Simulation summary

1. bare GaN(10-10) surface, C atom (in C3H7O; bonded to H, O and 2 C) of reacted iPrOH (split into C3H7O (on Ga) and H (on N)), surface coverage 1.01 nm⁻²: HSE06 ΔSCF on r2SCAN+rVV10 geometries (remark: not checked against measurements; other products may be lower) C 1s binding energy shift with respect to C bonded to H, O and 2 C in the free isopropanol molecule -1.75 eV
2. a-InGaZnO4 functionalized with OH at 6.9 groups/nm², C atom (in C8H20N2OTa; bonded to 2 H, N and C; one of 2 alike) of the adsorbed product of the step O-Ta(NtBu)(NEt2)2* + H2O → O-Ta(NtBu)(NEt2)(OH)* + HNEt2 (earlier: Ta(NtBu)(NEt2)3 binds at O-H and loses NEt2 as HNEt2), surface coverage 0.86 nm⁻²: PBEsol ΔSCF on r2SCAN+rVV10 geometries (remark: not checked against measurements; one small patch, and a learned potential made the glass; the surface is metastable, as it has a lower form; the product may have lower forms) core-level C 1s binding-energy shift (relative to C bonded to 2 H, N and C in gaseous Ta(NtBu)(NEt2)3, a mean over 6 such atoms) -1.12 eV
3. OH-terminated α-cristobalite SiO2(101) bearing 4.9 single Si–OH groups per square nanometer, C atom (in C5H12CuNO; bonded to H, O and 2 C) of the adsorbed product of the step O-H* + Cu(dmap)2 → O-Cu(dmap)* + Hdmap (dmap = 1-dimethylamino-2-propoxo), surface coverage 0.61 nm⁻²: r2SCAN ΔSCF on r2SCAN+rVV10 geometries (remark: not checked against measurements; the product may have lower forms) C 1s CLS relative to C coordinated to 4 H in an isolated CH4 molecule 1.55 eV, initial-state component of the C 1s binding energy shift with respect to C coordinated by 4 H atoms in gaseous CH4 3.19 eV, C 1s core-level shift minus its initial-state part, relative to C bonded to 4 H in gas-phase CH4 -1.64 eV
4. bare TiN(100) surface, C atom (in C2H6ClSi; bonded to 3 H and Si; one of 2 alike) of reacted SiMe2Cl2 (split into C2H6ClSi (on Ti) and Cl (on Ti)), surface coverage 0.86 nm⁻²: r2SCAN ΔSCF on r2SCAN+rVV10 geometries (remark: not checked against measurements; other products may be lower; the hole is probably overscreened in this small cell) core-level C 1s binding-energy shift (relative to C bonded to 3 H and Si in gaseous SiMe2Cl2, after adding the adsorbate-free surface's work function) -3.45 eV, final-state (screening) part of the C 1s shift (relative to C bonded to 3 H and Si in gaseous SiMe2Cl2, after adding the adsorbate-free surface's work function) -1.79 eV
5. hydroxylated monoclinic HfO2(-111), with 2.3 terminal OH, 2.3 bridging OH and 2.3 H2O per nm², C atom (in C2H6Al; bonded to 3 H and Al; C-Al 1.98 Å) of the adsorbed product of the step O-H* + AlMe3 → O-AlMe2* + CH4, coverage 0.76 per nm²: HSE06 ΔSCF on r2SCAN+rVV10 geometries (remark: not checked against measurements; the product may have lower forms) shift in C 1s binding energy from that of C bonded to 3 H and Al in gaseous trimethylaluminum (TMA) -1.24 eV
6. 1 ML H(fcc)/Ru(0001), C atom (in C4H9O; bonded to 2 H and 2 C; one of 2 alike) of reacted butanal (turned into C4H9O (with H from the slab, on Ru)), surface coverage 0.99 nm⁻²: RPBE ΔSCF on r2SCAN+rVV10 geometries (remark: not checked against measurements; other products may be lower; the hole is probably overscreened in this small cell) core-level C 1s binding-energy shift (relative to C bonded to 2 H and 2 C in gaseous butanal, a mean over 2 such atoms, after adding the adsorbate-free surface's work function) -1.40 eV
7. SiO2 on (1-100)-oriented SiC (4H polytype), C atom (bonded to 1 C at 1.50 Å and 3 Si at 1.92 to 1.98 Å; bonded to the added C; 1.4 Å into the 4H-SiC from the interface) at C on Si's site (charge +1; spin moment 1 μB; 2.3 Å into the 4H-SiC from the interface) in a stack: r2SCAN ΔSCF on HSE06 geometries (remark: atoms' shifts narrowly missed their lab check; one small model of the interface; the mean of any spin-split line) C 1s binding energy minus its average over interior sites of the 4H-SiC without the defect 1.56 eV
8. pristine Al(111), C atom (in C4F4; bonded to F and 2 C; C-F 1.35 Å, C-C 1.35 to 1.45 Å) of reacted hexafluorobutadiene (split into 2 × F (on Al) and C4F4 (on Al)), surface coverage 0.91 nm⁻²: RPBE ΔSCF on r2SCAN+rVV10 geometries (remark: not checked against measurements; other products may be lower) core-level C 1s binding-energy shift (relative to C bonded to 2 C and F in gaseous C4F6, after adding the adsorbate-free surface's work function) -3.79 eV
9. 4H-silicon carbide, Cl–Si defect pair (Cl_{C}–Si_{C}), 4H polytype, charge +1, on the C site with 4 Si at 1.88 to 1.90 Å and the C site with 4 Si at 1.89 Å, atom: C with 4 Si at 1.82 to 1.91 Å, 3.1 Å from the defect: PBEsol ΔSCF on r2SCAN geometries (remark: such values missed their lab check) C 1s core-level shift relative to the same site in the perfect crystal 0.70 eV, C 1s XPS chemical shift vs. the mean of all carbon sites in the defect-free crystal 0.68 eV
10. bare Ir(111), C atom (bonded to 3 H and C; one of 2 alike) of intact adsorbed iPrOH, coverage 0.98 per nm²: r2SCAN ΔSCF on r2SCAN+rVV10 geometries (remark: not checked against measurements) core-level C 1s binding-energy shift (relative to C bonded to 3 H and C in gaseous iPrOH, a mean over 2 such atoms, after adding the adsorbate-free surface's work function) -0.72 eV, initial-state part of the C 1s shift (relative to C bonded to 3 H and C in gaseous iPrOH, a mean over 2 such atoms, after adding the adsorbate-free surface's work function) 1.31 eV, final-state (screening) part of the C 1s shift (relative to C bonded to 3 H and C in gaseous iPrOH, a mean over 2 such atoms, after adding the adsorbate-free surface's work function) -2.03 eV
11. Si(111) slab with every first-layer Si singly terminated by Cl, C atom (in CF2; bonded to 2 F, and to Cl and Si of the surface) of reacted CF2 (turned into CClF2 (with Cl from the slab, on Si)), surface coverage 0.87 nm⁻²: HSE06 ΔSCF on r2SCAN+rVV10 geometries (remark: not checked against measurements; other products may be lower) C 1s CLS relative to C coordinated to 2 F in an isolated CF2 molecule -3.46 eV
12. amorphous Si3N4 surface with 4.3 NH2 and 4.3 NH groups per nm², C atom (in C11H20O2; bonded to 4 C; C-C 1.52 to 1.54 Å) of reacted 2,2,6,6-tetramethyl-3,5-heptanedione (enol) (inserted into a surface Si-N bond), surface coverage 0.43 nm⁻²: r2SCAN ΔSCF on r2SCAN+rVV10 geometries (remark: not checked against measurements; one small patch, and a learned potential made the glass; the surface is metastable, as it has a lower form; other products may be lower) core-level C 1s binding-energy shift (relative to C bonded to 4 C in gaseous Hthd, 1.51, 1.53, 1.54 and 1.54 Å from its heavy neighbours) -1.28 eV, initial-state part of the C 1s shift (relative to C bonded to 4 C in gaseous Hthd, 1.51, 1.53, 1.54 and 1.54 Å from its heavy neighbours) -0.52 eV, final-state (screening) part of the C 1s shift (relative to C bonded to 4 C in gaseous Hthd, 1.51, 1.53, 1.54 and 1.54 Å from its heavy neighbours) -0.76 eV
13. Si0.5Ge0.5(100), with OH on each dimer's Si and H on its Ge, on alternate sides of the row, C atom (in C4F6; bonded to 2 F and C, and to Si of the surface) of reacted hexafluorobutadiene (inserted into a surface Ge-Si bond), coverage 0.82 per nm²: PBEsol ΔSCF on r2SCAN+rVV10 geometries (remark: not checked against measurements; one random arrangement of the alloy; other products may be lower) ΔBE(C 1s) vs. C bonded to 2 F and C in C4F6(g) -2.93 eV
14. pristine Co(0001), C atom (bonded to O and Ru, and to 3 Co of the surface; one of 2 alike) of intact adsorbed tricarbonyl(1,3-cyclohexadiene)ruthenium, surface coverage 1.19 nm⁻²: PBEsol ΔSCF on r2SCAN+rVV10 geometries (remark: not checked against measurements) core-level C 1s binding-energy shift (relative to C bonded to O and Ru in gaseous Ru(chd)(CO)3, after adding the adsorbate-free surface's work function) -2.47 eV
15. hydroxylated monoclinic ZrO2(-111), with 4.5 bridging OH per nm², C atom (bonded to 3 H and C) of intact adsorbed RuCpEt(CO)2, coverage 0.75 per nm²: r2SCAN ΔSCF on r2SCAN+rVV10 geometries (remark: not checked against measurements) core-level C 1s binding-energy shift (relative to C bonded to 3 H and C in gaseous RuCpEt(CO)2) -0.29 eV, initial-state part of the C 1s shift (relative to C bonded to 3 H and C in gaseous RuCpEt(CO)2) 0.50 eV, final-state (screening) part of the C 1s shift (relative to C bonded to 3 H and C in gaseous RuCpEt(CO)2) -0.79 eV
16. bare θ-TaN(0001), ending in Ta, C atom (in C4H12NSi; bonded to 3 H and N; one of 2 alike) of reacted SiMe3(NMe2) (split into C4H12NSi (on Ta), CH2 (on Ta) and H (on Ta)), surface coverage 1.12 nm⁻²: PBEsol ΔSCF on r2SCAN+rVV10 geometries (remark: not checked against measurements; the surface is metastable, as it has a lower form; other products may be lower) core-level C 1s binding-energy shift (relative to C bonded to 3 H and N in gaseous SiMe3(NMe2), after adding the adsorbate-free surface's work function) -0.42 eV
17. a-Al2O3 functionalized with OH at 7.2 groups/nm², C atom (bonded to 3 H and C; one of 3 alike) of intact adsorbed tBuNH2, surface coverage 0.90 nm⁻²: r2SCAN ΔSCF on r2SCAN+rVV10 geometries (remark: not checked against measurements; one small patch, and a learned potential made the glass; the surface is metastable, as it has a lower form) core-level C 1s binding-energy shift (relative to C bonded to 3 H and C in gaseous tBuNH2) 0.23 eV
18. bare W(110), C atom (bonded to 3 H and C) of intact adsorbed EtI, coverage 0.88 per nm²: PBEsol ΔSCF on r2SCAN+rVV10 geometries (remark: not checked against measurements; at best metastable, as a reacted form is lower) core-level C 1s binding-energy shift (relative to C bonded to 3 H and C in gaseous EtI, after adding the adsorbate-free surface's work function) -1.33 eV
19. fluorinated wurtzite ZnO(10-10), with 11.9 F per nm², C atom (bonded to 3 H and C) of intact adsorbed acetic acid, coverage 0.75 per nm²: HSE06 ΔSCF on r2SCAN+rVV10 geometries (remark: not checked against measurements; the surface is metastable, as it has a lower form) ΔBE(C 1s) vs. C bonded to 3 H and C in AcOH(g) 0.02 eV
20. bare anatase-phase TiO2 (101) substrate, C atom (bonded to 2 H and 2 C; one of 2 alike) of intact adsorbed BuSH, surface coverage 0.86 nm⁻²: PBEsol ΔSCF on r2SCAN+rVV10 geometries (remark: not checked against measurements) core-level C 1s binding-energy shift (relative to C bonded to 2 H and 2 C in gaseous BuSH, the lower in binding energy of 2 such) -0.54 eV
21. bare Pnma-NiSi(010) (shortest cell edge along b), C atom (bonded to O and Co, and to Ni of the surface; one of 2 alike) of intact adsorbed dicobalt hexacarbonyl tert-butylacetylene, surface coverage 0.44 nm⁻²: RPBE ΔSCF on r2SCAN+rVV10 geometries (remark: not checked against measurements; the thin slab distorts; the surface is metastable, as it has a lower form; partly dissociated, with a bond stretched by over 18%; a bond of the surface opens) core-level C 1s binding-energy shift (relative to C bonded to O and Co in gaseous CCTBA, a mean over 6 such atoms, after adding the adsorbate-free surface's work function) -2.78 eV
22. pristine Rh(111), C atom (bonded to 3 H and Si; one of 3 alike) of intact adsorbed SiMe3(OH), surface coverage 1.01 nm⁻²: r2SCAN ΔSCF on r2SCAN+rVV10 geometries (remark: not checked against measurements) core-level C 1s binding-energy shift (relative to C bonded to 3 H and Si in gaseous SiMe3(OH), after adding the adsorbate-free surface's work function) -0.80 eV, initial-state part of the C 1s shift (relative to C bonded to 3 H and Si in gaseous SiMe3(OH), after adding the adsorbate-free surface's work function) 1.22 eV, final-state (screening) part of the C 1s shift (relative to C bonded to 3 H and Si in gaseous SiMe3(OH), after adding the adsorbate-free surface's work function) -2.02 eV
23. pristine Cu(111), C atom (in C3H9Si; bonded to 3 H and Si; one of 3 alike) of the adsorbed product of the step SiHMe3 → SiMe3* + H*, surface coverage 1.14 nm⁻²: RPBE ΔSCF on r2SCAN+rVV10 geometries (remark: not checked against measurements; the product may have lower forms) core-level C 1s binding-energy shift (relative to C bonded to 3 H and Si in gaseous SiHMe3, after adding the adsorbate-free surface's work function) -1.67 eV
24. pristine Pd(111), C atom (bonded to O and 2 C, and to Pd of the surface; C-O 1.32 Å, C-C 1.46 to 1.51 Å, C-surface Pd 2.19 Å) of intact adsorbed acetylacetone (enol), surface coverage 0.95 nm⁻²: PBEsol ΔSCF on r2SCAN+rVV10 geometries (remark: not checked against measurements) core-level C 1s binding-energy shift (relative to C bonded to O and 2 C in gaseous Hacac, 1.25, 1.43 and 1.50 Å from its heavy neighbours, after adding the adsorbate-free surface's work function) -1.85 eV